Calculated properties

formula, space group, theory, density of states N(E) averaged over approximately EF ± 0.2 eV [states/eV per atom]
PtZn₇Ag, "Fmm2, no. 42", GGA-PBEsol, 0.245